DFT-PBEsol run on otherwise H-passivated (111) surface of Si, band of the antisymmetric Si-H stretch of SiH2 bonded to two Si (one mode per cell) at the reacting site after the step Si2H6(g) → Si2H5* + H* (at two neighbouring top atoms (bare Si and bare Si)), A_cell = 1.2 nm² (remark: not checked against measurements; the product may have lower forms; rough, from few k-points) finished: per-cell infrared absorption intensity summed over x and y in the surface plane = 69 km/mol
DFT-PBEsol run on α-cristobalite SiO2(101) with 4.9 single silanols per nm², band of the symmetric C-H stretch of CH3 bonded to Si (3 modes per cell) at the reacting site before the step O-SiMe3* + InMe3 → O-InMe2* + SiMe4 (earlier: SiMe3(NMe2) binds at O-H and loses NMe2 as HNMe2), 1.6 nm² cell (remark: not checked against measurements; rough, from few k-points) finished: per-cell infrared absorption intensity summed over x and y in the surface plane = 6.9 km/mol
rev-vdW-DF2 run on aminated monoclinic HfO2(001) with 3.8 bridging NH2 and 3.8 bridging OH per nm², band of the antisymmetric N-H stretch of NH2 bonded to two Hf (one mode per cell) at the reacting site before the step N-H* + SiMe3(NMe2) → N-SiMe3* + HNMe2, A_cell = 1.1 nm² (remark: not checked against measurements) finished: integrated IR absorption intensity per cell, polarised along the surface normal = 1.2 km/mol
rev-vdW-DF2 run on a-InGaZnO4 with 6.9 surface OH sites per nm², band of the O-H stretch of OH bonded to Al and In (one mode per cell) at the reacting site after the step O-H* + AlMe3 → O-AlMe2* + CH4, A_cell = 1.2 nm² (remark: not checked against measurements; one small patch, and a learned potential made the glass; the product may have lower forms) finished: integrated IR absorption intensity per cell, polarised along the surface normal = 17 km/mol